First-principles data

Crystal; Space group; Case; Method; Remark; Principal component of A(¹⁷O) with the smallest absolute value [MHz]; Intermediate-magnitude principal value of the ¹⁷O hyperfine tensor [MHz]; ¹⁷O HFC principal value A_ii (greatest in magnitude) [MHz]; Core-polarization contribution to the ¹⁷O isotropic hyperfine coupling constant [MHz]
monoclinic ZrO2; P21/c; N on O's site next to N on O's site, charge +3, spin 1/2, on the O site with 3 Zr at a mean 2.09 Å and the O site with 3 Zr at a mean 2.09 Å, about C1 symmetry, nucleus: O with 4 Zr at 2.05 to 2.34 Å, 3.64 Å from the atom with the most spin; hybrid DFT (HSE06); -; -1.99; -2.26; -7.59; 1.39
alpha-Al2O3; R-3c; complex of a substitutional F impurity at the O site and a substitutional C impurity at the Al site, charge +1, spin 1/2, about C1 symmetry, nucleus: O with 1 C at 1.39 Å and 3 Al at 1.97 to 2.19 Å, 1.39 Å from the atom with the most spin; hybrid DFT (HSE06); -; 0.59; -2.26; -42.5; 8.38
rutile GeO2; P42/mnm; Fe on Ge's site, charge +1, spin 3/2, about D2h symmetry, nucleus: O with 3 Ge at 1.87 to 1.90 Å, 3.44 Å from the atom with the most spin, mean of 4 alike; hybrid DFT (HSE06); -; -1.08; -1.19; -2.82; 0.37
rutile SnO2; P42/mnm; substitutional Cr impurity at the Sn site, charge -1, spin 3/2, about D2h symmetry, nucleus: O with 3 Sn at 2.06 Å, 3.81 Å from the atom with the most spin, mean of 4 alike; hybrid DFT (HSE06); -; -0.74; -0.89; -1.46; 0.07
Mg1 O1; -; complex of a substitutional Ti impurity at the Mg site and a substitutional B impurity at the Mg site, charge +2, spin 1/2, about C1 symmetry, nucleus: O with 5 Mg at 2.09 to 2.16 Å and 1 Ti at 2.10 Å, 2.1 Å from the atom with the most spin; hybrid DFT (HSE06); -; 4.28; 4.71; -6.46; 1.68
monoclinic HfO2; P21/c; complex of a substitutional W impurity at the Hf site and a substitutional Sn impurity at the Hf site, charge -2, spin 1, about C1 symmetry, nucleus: O with 3 Hf at 2.08 to 2.35 Å and 1 W at 2.21 Å, 2.21 Å from the atom with the most spin; hybrid DFT (HSE06); -; 0.54; 3.07; -4.99; 0.70
beta-Ga2O3; -; substitutional Mo impurity at the Ga site, charge +2, spin 1/2, on the Ga site with 6 O at a mean 2.00 Å, about Cs symmetry, nucleus: O with 2 Ga at 1.89 to 2.07 Å and 1 Mo at 1.91 Å, 1.91 Å from the atom with the most spin, mean of 2 alike; hybrid DFT (HSE06); -; 7.30; 13.6; -14.8; 2.44
Hf1 O4 Si1; I41/amd; Si vacancy, charge +2, spin 2, about Cs symmetry, nucleus: O with 1 Si at 1.63 Å and 2 Hf at 2.13 to 2.32 Å, 2.2 Å from the atom with the most spin; hybrid DFT (HSE06); "a lower, rearranged state exists; the state is in doubt"; -16.0; -16.2; -29.0; 3.29